{"compound": "In2Ga4NP4As", "space_group": "P1", "system": "-1% biaxial strain in the (100) plane", "method": "PET-OMAD-S+D3(BJ) (machine-learned potential)", "remark": "without LO-TO splitting", "maximum zone-center phonon frequency (no LO-TO splitting) [1/cm]": 556}
{"compound": "ZrWC", "space_group": "P-62m", "method": "PET-OMat-S (machine-learned potential)", "frequency of the lowest Γ-point optical mode (negative values denote imaginary frequencies) [1/cm]": 78.79}
{"compound": "CdZnLi2Rb2Se4", "space_group": "C222", "method": "r2SCAN", "volume [Å³/atom]": 25.7}
{"compound": "Al6WNbTi4", "space_group": "C2/m", "method": "PBEsol", "N(E) within ~0.4 eV of EF [states/eV per atom]": 0.687}
{"compound": "In2CuAsSe2", "space_group": "I-4m2", "method": "PBEsol", "frequency of the lowest Γ-point optical mode (negative values denote imaginary frequencies) [1/cm]": 42.07}
{"compound": "Te2P2S", "space_group": "R-3m", "method": "HSE06+D3", "ρ [g/cm^3]": 5.138, "mean nearest-neighbour (NN) spacing [Å]": 2.615, "a-axis lattice constant [Å]": 3.721, "cell parameter along the c axis [Å]": 28.24, "mean distance between the phosphorus site and the 6 closest atoms [Å]": 2.621}
{"compound": "Al5P2As2Sb", "space_group": "I-4m2", "method": "HSE06", "calculated lowest direct band-gap energy E_dir [eV]": 1.636}
{"compound": "Ag2Cu3", "space_group": "C2/m", "system": "on the lattice of Pd2Cu3", "method": "SG4", "N(E) within ~0.2 eV of EF [states/eV per atom]": 0.278}
{"compound": "ZrTiAg", "space_group": "I4mm", "system": "-2% uniaxial strain along [100]", "method": "HSE06", "volume [Å³/atom]": 19.1}
{"compound": "Ga2Re2YC", "space_group": "P4/mmm", "system": "using the YMn2Ga2C cell parameters", "method": "MACE-MPA-0 (machine-learned potential)", "frequency of the lowest Γ-point optical mode (negative values denote imaginary frequencies) [1/cm]": 64.74}
{"compound": "GeSi7", "space_group": "P-43m", "system": "+2.4% axial strain along [111] at fixed cross-section", "method": "MACE-MPA-0 (machine-learned potential)", "strain energy [meV atom⁻¹]": 5.993, "σ_uniaxial (tensile > 0) [GPa]": 3.764}
{"compound": "CuPdSr2P2", "space_group": "P-6m2", "method": "HSE06", "calculated energy gap [eV]": 0.00}
{"compound": "niobium oxide diiodide (NbOI2)", "space_group": "C2/m", "method": "MACE-MPA-0+D3(BJ) (machine-learned potential)", "formation energy from the elements [eV/atom]": -1.56}
{"compound": "Sc4SbS4", "space_group": "I4/m", "method": "SCAN", "N(E) within ~0.2 eV of EF [states/eV per atom]": 0.293}
{"compound": "Mg5SrSb4", "space_group": "P-3m1", "method": "HSE06", "calculated energy gap [eV]": 0.85}
{"compound": "Fe2RuOsP8", "space_group": "C2/m", "method": "PBEsol", "frequency of the lowest Γ-point optical mode (negative values denote imaginary frequencies) [1/cm]": 124.3}
{"compound": "Mn2VTa3Ti4", "space_group": "Amm2", "method": "PBEsol", "formation energy from the elements [eV/atom]": -0.02}
{"compound": "manganese monoxide (MnO)", "space_group": "P63mc", "system": "using the CdO cell parameters", "method": "SCAN", "net magnetic moment μ [μB per atom]": 2.50}
{"compound": "Pt2LaSrP2", "space_group": "P-3m1", "method": "LDA", "formation energy from the elements [eV/atom]": -1.30}
{"compound": "TaMoRu4Pt2", "space_group": "I4/mmm", "method": "PBEsol", "B0 [GPa]": 318}
{"compound": "Zr4CdAg", "space_group": "P4/mmm", "method": "HSE06", "frequency of the lowest Γ-point optical mode (negative values denote imaginary frequencies) [1/cm]": 81.56}
{"compound": "Al2Ga4PSb5", "space_group": "P3m1", "method": "r2SCAN", "calculated energy gap [eV]": 0.00}
{"compound": "Pb2BeMgAs4", "space_group": "I-4", "method": "r2SCAN", "formation energy from the elements [eV/atom]": -0.18}
{"compound": "CaSrS2", "space_group": "R-3m", "method": "LDA", "electron effective mass m* [m_e]": 0.38}